MgNb2Rh3Bi3 in Cc by DFT-r2SCAN -> K/G 2.56, P-wave velocity V_P 4.44 km/s, v_t 2.25 km/s, Debye velocity 2.52 km/s, Debye characteristic temperature 273 K, glass limit of κ_lat 0.66 W m-1 K-1